At the HSE06+D3 level, GaZnAgSe3 (I-42d, #122) shows a magnetic moment of 0.0 μB per atom.